DFT results

monazite-type strontium selenate by DFT (r2SCAN) -> one-dimensional rms displacement of Sr atoms at 298 K 0.095 angstrom, one-dimensional rms displacement of Se atoms at 298 K 0.084 angstrom, one-dimensional rms displacement of O atoms at 298 K 0.121 angstrom
hexagonal gold(I) cyanide (AuCN) in P6mm by hybrid DFT (HSE06) -> clamped-ion dielectric permittivity ε(∞) 5.60, optical refractive index 2.37, birefringence Δn 0.019, optical reflectivity at photon energies below E_g 0.165, high-frequency polarizability α_∞ 7.02 Å³ per formula unit